Formula  Space group  Functional  Volume [Å³ per atom]
Li2HgSnSe4 (lithium mercury tin selenide)  Pmn21, orthorhombic  r2SCAN+rVV10  25.9
Sr3Al2N4  Pnna  r2SCAN+rVV10  15.5
BiIn2O3ClF2  Pbcm, orthorhombic  r2SCAN+rVV10  14.6
YB3O6  P-1, triclinic  r2SCAN+rVV10  9.9
BaZr16C12O8  R-3m  r2SCAN meta-GGA  14.8
Ag2HgSiSe2S2  C2, monoclinic  r2SCAN meta-GGA  23.9
Ca5Sn2As6 (calcium tin arsenide)  Pbam, orthorhombic  r2SCAN meta-GGA  25.9
Ta2Co2GaSb  I-42d  r2SCAN+rVV10  16.1
Ta3VSb12O32  P1, triclinic  r2SCAN meta-GGA  13.2
AgInTeSe  I212121, orthorhombic  r2SCAN+rVV10  30.4
Mg5InSb4 (magnesium indium antimonide)  Cm, monoclinic  r2SCAN meta-GGA  27.0
Ca6Hf13N19 (calcium hafnium nitride)  R-3, rhombohedral  r2SCAN meta-GGA  12.3